amorphous SiO2 with 4.1 OH per nm², reaction O-[C3H9Si]* + Hf(MeCp)2Me(OMe) → O-Hf(MeCp)2(OMe)* + [C3H9Si]Me (Hf(MeCp)2Me(OMe) = methoxo(methyl)bis(methylcyclopentadienyl)hafnium) at a full inhibitor layer of (dimethylamino)trimethylsilane (bound by SiMe3(NMe2) + H* → SiC3H9* + C2H7N; 2.8 per nm²), less one molecule per cell,, 1.45 nm² cell / ωB97M-V//r²SCAN+rVV10 (remark: not checked against measurements; a spectator ligand has slipped on or left its metal; one patch of a glass that a learned potential made; the slab has a lower form) / E(adsorbed products) − E(separated reactants): 0.42 eV
Mo(N(CH3)2)2* → Mo(N(CH3)2)* + N(CH3)2* on the Mo(111) surface / rev-vdW-DF2 (remark: this method puts whole depositions too far uphill) / reaction energy at infinite separation of the adsorbed species: 0.08 eV
elementary step BH2F* + * → BH2* + F* on Ru(0001) / RPBE//rev-vdW-DF2 (remark: not checked against measurements; a bond is so stretched that an adsorbate may be little more than its pieces) / reaction energy at infinite separation of the adsorbed species: 1.10 eV
bare Cu(111), reaction Mo(cht)(CO)3 → C10H7MoO3* + H* (by C-H scission; Mo(cht)(CO)3 = tricarbonyl(cycloheptatriene)molybdenum), 0.88 nm² cell / r²SCAN+rVV10 (remark: not checked against measurements) / E(adsorbed products) − E(separated reactants): -1.43 eV